Calculated properties

compound	system	functional	remark	result
amorphous In-Ga-Zn oxide (In:Ga:Zn = 2:2:1)	Zn atom (bonded to 5 O; 3.62 Å from the defect) at interstitial H (charge +1; as a hydroxyl; nearest metals Ga at 2.5 Å, Zn at 2.6 Å, In at 2.8 Å, In at 2.8 Å and In at 3.0 Å)	DFT (r2SCAN)	such values missed their lab check; a learned potential made the glass	zinc-67 quadrupolar coupling C_Q 17.7 MHz; asymmetry parameter of the nuclear quadrupole interaction 0.29
a-In–Ga–Zn–O with cation ratio In:Ga:Zn = 1:3:2	Zn atom (bonded to 5 O; 3.94 Å from the defect) at interstitial H (charge +1; as a hydroxyl; nearest metals Ga at 2.5 Å, Ga at 2.6 Å, In at 2.9 Å, In at 3.3 Å and Zn at 3.5 Å)	HSE06 on r2SCAN geometries	such values missed their lab check; a learned potential made the glass	zinc-67 quadrupolar coupling C_Q 15.7 MHz
amorphous In-Zn oxide (In:Zn = 1:5)	Zn atom (bonded to 5 O at 2.00 to 2.18 Å), defect-free, quenched sample 2	LAK on r2SCAN geometries	such values missed their lab check; a learned potential made the glass	zinc-67 quadrupolar coupling C_Q 17.6 MHz
InGaZnO$_{4}$ in a low-density amorphous state at 5.53 g/cm³	Zn atom (bonded to 5 O; to 4 O without the defect; 3.19 Å from the defect) at an O vacancy holding two H (charge 0; as two H on metals; the missing O was bonded to 1 In, 1 Ga and 1 Zn; nearest metals Zn at 2.6 Å, In at 2.6 Å, Ga at 2.7 Å, Zn at 2.9 Å and Zn at 3.2 Å)	HSE06 on r2SCAN geometries	such values missed their lab check; a learned potential made the glass	zinc-67 quadrupolar coupling C_Q 13.0 MHz
amorphous In-Zn oxide (In:Zn = 1:1)	Zn atom (bonded to 5 O; 3.23 Å from the defect) at interstitial H (charge -1; as H on metal; nearest metals Zn at 1.8 Å, In at 1.9 Å, Zn at 2.0 Å, Zn at 3.0 Å and In at 3.1 Å)	LAK on r2SCAN geometries	such values missed their lab check; a learned potential made the glass; it may ionize in a larger cell; usually not the lowest form at this charge	zinc-67 quadrupolar coupling C_Q 11.6 MHz
a-In–Ga–Zn–O with cation ratio In:Ga:Zn = 2:1:3	Zn atom (bonded to 2 O; to 3 O without the defect; 2.26 Å from the defect) at an O vacancy (charge 0; the missing O was bonded to 1 In and 2 Zn; nearest metals In at 1.2 Å, Zn at 2.3 Å, Zn at 2.4 Å, In at 3.0 Å and Zn at 3.1 Å)	LAK on r2SCAN geometries	such values missed their lab check; a learned potential made the glass; includes a lasting rearrangement of the glass	zinc-67 quadrupolar coupling C_Q 47.1 MHz
amorphous indium-zinc oxide (1:3 In:Zn)	Zn atom (bonded to 5 O; to 3 O without the defect; 3.73 Å from the defect) at an O vacancy holding one H (charge -1; as H on metal; the missing O was bonded to 1 In and 3 Zn; nearest metals Zn at 1.9 Å, Zn at 2.0 Å, Zn at 2.1 Å, In at 2.1 Å and Zn at 3.0 Å)	HSE06 on r2SCAN geometries	such values missed their lab check; a learned potential made the glass; it may ionize in a larger cell; metals trap two of the electrons, and in HSE06 such forms are almost never as stable as charge +1	zinc-67 quadrupolar coupling C_Q 16.6 MHz
a-In–Ga–Zn–O with cation ratio In:Ga:Zn = 2:1:1	Zn atom (bonded to 4 O; 2.71 Å from the defect) at interstitial H (charge -1; as H on metal; nearest metals In at 1.8 Å, Ga at 2.6 Å, Zn at 2.7 Å, Zn at 2.7 Å and In at 2.7 Å)	HSE06 on r2SCAN geometries	such values missed their lab check; a learned potential made the glass; usually not the lowest form at this charge; includes a lasting rearrangement of the glass	zinc-67 quadrupolar coupling C_Q 18.4 MHz
amorphous In-Ga-Zn oxide (In:Ga:Zn = 1:1:4)	Zn atom (bonded to 5 O; 3.85 Å from the defect) at an O vacancy holding one H (charge +1; as H on metal; the missing O was bonded to 2 Ga and 1 Zn; nearest metals Zn at 1.9 Å, Ga at 1.9 Å, Ga at 1.9 Å, Ga at 3.2 Å and Ga at 3.4 Å)	DFT (r2SCAN)	such values missed their lab check; a learned potential made the glass; the sign means little, as η is near 1	zinc-67 quadrupolar coupling C_Q -29.9 MHz; asymmetry parameter of the nuclear quadrupole interaction 0.90
a-In–Ga–Zn–O with cation ratio In:Ga:Zn = 1:3:6	Zn atom (bonded to 3 O; to 4 O without the defect; 1.60 Å from the defect) at an O vacancy (charge 0; the missing O was bonded to 4 Zn; nearest metals Zn at 1.6 Å, Zn at 1.7 Å, Zn at 1.8 Å, Zn at 1.9 Å and Zn at 2.7 Å)	HSE06 on r2SCAN geometries	such values missed their lab check; a learned potential made the glass	zinc-67 quadrupolar coupling C_Q 15.8 MHz
a-In–Ga–Zn–O with cation ratio In:Ga:Zn = 5:1:6	Zn atom (bonded to 4 O at 1.91 to 2.09 Å), defect-free, quenched sample 4	r2SCAN with semicore states	such values missed their lab check; a learned potential made the glass	zinc-67 quadrupolar coupling C_Q 21.3 MHz
amorphous In-Ga-Zn oxide (In:Ga:Zn = 1:1:2)	Zn atom (bonded to 5 O; to 4 O without the defect; 2.65 Å from the defect) at interstitial H (charge +1; as a hydroxyl; nearest metals Zn at 2.5 Å, Zn at 2.6 Å, In at 2.7 Å, In at 2.8 Å and Ga at 2.9 Å)	LAK on r2SCAN geometries	such values missed their lab check; a learned potential made the glass; includes a lasting rearrangement of the glass	zinc-67 quadrupolar coupling C_Q -31.3 MHz